Formula, Symmetry, Theory, Result, experimental value
LiPO3, Aem2, r²SCAN, theoretical density 2.40 g/cm³; formation energy with respect to competing phases 15 meV atom⁻¹; cohesive energy of the solid 5.14 eV per atom, "LiPO3 (monoclinic, P2/c): density 2.461 g/cm³"
LaPaN₃ (lanthanum protactinium nitride), C2/m, r²SCAN, theoretical density 8.84 g/cm³; formation energy with respect to competing phases 97 meV atom⁻¹; cohesive energy of the solid 6.50 eV per atom, -
beta-strontium cyanamide, -, r²SCAN+rVV10, theoretical density 3.12 g/cm³; cohesive energy of the solid 5.82 eV per atom, -
calcium hydroxychloride, P6₃mc, r²SCAN+rVV10, theoretical density 2.46 g/cm³; formation energy with respect to competing phases -65 meV atom⁻¹; cohesive energy of the solid 4.58 eV per atom, -
germanium tetrabromide, I4̄3m, rev-vdW-DF2, theoretical density 3.26 g/cm³, -
intermetallic CaNiSn, I4₁md, r²SCAN, theoretical density 5.14 g/cm³; formation energy with respect to competing phases 94 meV atom⁻¹; cohesive energy of the solid 3.74 eV per atom; electronic DOS g(EF) 0.56 per eV per atom, -
MnSO3·H2O, Ama2, r²SCAN+U, theoretical density 2.76 g/cm³, -
SbSeCl9, C2/m, r²SCAN+D4, theoretical density 2.63 g/cm³; formation energy with respect to competing phases 13 meV atom⁻¹, -